Computed values

Formula & System & Method & Remark & Substitution energy (Pt taken from solid Pt, Ti returned to solid Ti) [eV] \\
\hline
Pt substituting for one Ti atom 4.6 Å beneath the Si/Ti-terminated (131) surface of C54 TiSi$_{2}$ & axes a < b < c & rev-vdW-DF2 & this method missed its lab check on pure metals & 0.90 \\